DFT results

We ran HSE06 on HfYNO$_{2}$ in I2$_{1}$2$_{1}$2$_{1}$, #24 (cell parameters taken from ScHfNO$_{2}$) and found that its average nearest-neighbor distance is 2.075 angstrom and its average Y-site bond length (5 nearest neighbors) is 2.270 angstrom.
When Zr2Pt2SnSi in R3m (on the lattice of Zr2Pt2GeSi) is calculated with r2SCAN, the average nearest-neighbor distance is 2.597 angstrom and the average Sn-site bond length (4 nearest neighbors) is 2.697 angstrom.
When cotunnite hafnium(IV) oxide in Pnma, #62 (-3% axial strain along [010] at fixed cross-section) is calculated with r2SCAN, the average nearest-neighbor distance is 2.130 angstrom, the minimum first-shell coordination distance d$_{min}$ of Hf is 2.097 angstrom and the first-shell Hf bond distance (max.) is 2.482 angstrom.
When wurtzite AlN in P63mc (-3.6% biaxial strain in the (10-10) plane, other dimensions held) is calculated with r2SCAN, the average nearest-neighbor distance is 1.841 angstrom, the minimum first-shell coordination distance d$_{min}$ of N is 1.841 angstrom and the first-shell N bond distance (max.) is 1.852 angstrom.
We ran r2SCAN on AuBa$_{2}$O$_{2}$Cl in R$\bar{3}$m, #166 (under biaxial strain of +2% in the (11$\bar{2}$0) plane, other dimensions fixed) and found that its average nearest-neighbor distance is 2.434 angstrom, its minimum first-shell coordination distance d$_{min}$ of Cl is 3.393 angstrom and its first-shell Cl bond distance (max.) is 3.875 angstrom.
We ran r2SCAN on cobalt monosilicide (CoSi) in Immm, #71 ([010], [001] shear strain component = +2.25%) and found that its average nearest-neighbor distance is 2.287 angstrom, its minimum first-shell coordination distance d$_{min}$ of Si is 2.287 angstrom and its first-shell Si bond distance (max.) is 2.468 angstrom.
We ran r²SCAN+D3(BJ) on Zr$_{2}$HfS$_{2}$Se$_{4}$ in P3m1, #156 (under biaxial strain of +1.5% in the (0001) plane, other dimensions fixed) and found that its average nearest-neighbor distance is 2.638 angstrom, its minimum first-shell coordination distance d$_{min}$ of Hf is 2.564 angstrom and its first-shell Hf bond distance (max.) is 2.691 angstrom.
We ran HSE06 on Ag$_{2}$BaGeSSe$_{3}$ in P1, #1 (+2% axial strain along [100] at fixed cross-section) and found that its average nearest-neighbor distance is 2.507 angstrom, its minimum first-shell coordination distance d$_{min}$ of S is 2.230 angstrom and its first-shell S bond distance (max.) is 2.864 angstrom.
We ran r2SCAN on Ga$_{5}$ScN$_{6}$ in P$\bar{4}$m2, #115 (cell parameters taken from ScAl$_{5}$N$_{6}$) and found that its average nearest-neighbor distance is 1.919 angstrom and its average Ga-site bond length (4 nearest neighbors) is 1.910 angstrom.
When Fe$_{2}$SrO$_{6}$ in P$\bar{3}$1m, #162 (cell parameters taken from SrRu$_{2}$O$_{6}$) is calculated with r2SCAN, the average nearest-neighbor distance is 1.976 angstrom and the average Fe-site bond length (6 nearest neighbors) is 1.899 angstrom.
We ran r2SCAN on Ga$_{5}$InAs$_{3}$Sb$_{3}$ in P3m1, #156 (under biaxial strain of +2.4% in the (0001) plane, other dimensions fixed) and found that its average nearest-neighbor distance is 2.589 angstrom, its minimum first-shell coordination distance d$_{min}$ of In is 2.662 angstrom and its first-shell In bond distance (max.) is 2.667 angstrom.
When CoMoEuP$_{2}$ in I$\bar{4}$m2, #119 (cell parameters taken from EuFeCoP$_{2}$) is calculated with PBEsol, the average nearest-neighbor distance is 2.413 angstrom and the average Mo-site bond length (4 nearest neighbors) is 2.283 angstrom.
When Ni$_{4}$Nb$_{4}$SiGe$_{3}$ in I4mm, #107 (+1.5% axial strain along [110] at fixed cross-section) is calculated with r2SCAN, the average nearest-neighbor distance is 2.444 angstrom, the minimum first-shell coordination distance d$_{min}$ of Ge is 2.363 angstrom and the first-shell Ge bond distance (max.) is 2.709 angstrom.
We ran HSE06 on chalcopyrite CGSe (+1.6% axial strain along [100] at fixed cross-section) and found that its average nearest-neighbor distance is 2.442 angstrom, its minimum first-shell coordination distance d$_{min}$ of Se is 2.438 angstrom and its first-shell Se bond distance (max.) is 2.454 angstrom.
When ZnBeSe$_{2}$ in P$\bar{4}$m2, #115 (+2% axial strain along [001] at fixed cross-section) is calculated with r2SCAN, the average nearest-neighbor distance is 2.325 angstrom, the minimum first-shell coordination distance d$_{min}$ of Zn is 2.446 angstrom and the first-shell Zn bond distance (max.) is 2.446 angstrom.
When Cu$_{2}$YLaS$_{4}$ in P$\bar{3}$m1, #164 (under biaxial strain of +1.5% in the (11$\bar{2}$0) plane, other dimensions fixed) is calculated with r2SCAN, the average nearest-neighbor distance is 2.316 angstrom, the minimum first-shell coordination distance d$_{min}$ of Y is 2.814 angstrom and the first-shell Y bond distance (max.) is 2.828 angstrom.